Within r²SCAN+rVV10, a (111) superlattice of perovskite SrZrO3 and BaZrO3 (3 and 1 cation planes in turn, stress-free, space group P21, pseudocubic axes a ≤ b ≤ c) (remark: not checked against measurements; the cell is polar, so this may be a frozen ferroelectric's response) is found to have an ionic dipole moment per unit volume from formal charges of 1.3 μC cm⁻².
Within DFT-LDA, Y/F co-doped BaZrO3 perovskite (1 Y replacing Zr and 1 F replacing O per 8 f.u.) (lowest-energy configuration found, zero stress, space group Cm, pseudocubic axes with a ≤ b ≤ c) (remark: not checked against measurements; the cell is polar, so this may be a frozen ferroelectric's response; includes local shifts around the defects) is found to have an ionic dipole moment per unit volume from formal charges of 1.3 μC cm⁻².
Within r²SCAN+rVV10, defective rutile TiO2 with 4 Ti substituted by P and 1 additional Ti atom removed in a cell of 16 formula units (lowest-energy configuration found, relaxed to zero stress, space group P1, parent rutile axes with a ≤ b) (remark: not checked against measurements; the rutile cell can't hold a distortion that may lower it; the cell is polar, so this may be a frozen ferroelectric's response; undoped rutile TiO2 comes out much too soft; includes local shifts around the defects) is found to have an ionic dipole moment per unit volume from formal charges of 26.0 μC cm⁻².
TiO2 in the rutile structure with Ti partially replaced by Sr and Ta (1 and 2, respectively, in 16 formula units) (lowest-energy configuration found, relaxed to zero stress, space group P1, parent rutile axes with a ≤ b) was studied in DFT (PBEsol) (remark: not checked against measurements; the rutile cell can't hold a distortion that may lower it; the cell is polar, so this may be a frozen ferroelectric's response; undoped rutile TiO2 comes out much too soft; includes local shifts around the defects), where its ionic dipole moment per unit volume from formal charges equals 15.9 μC cm⁻².
Within DFT (PBEsol), perovskite PbTiO3 with 6 Zr for Ti in 8 formula units (one quasi-random cell, stress-free, space group Cc, pseudocubic axes a ≤ b ≤ c) (remark: not checked against measurements; the cell is polar, so this may be a frozen ferroelectric's response; includes local shifts around the defects) is found to have an ionic dipole moment per unit volume from formal charges of 43.0 μC cm⁻².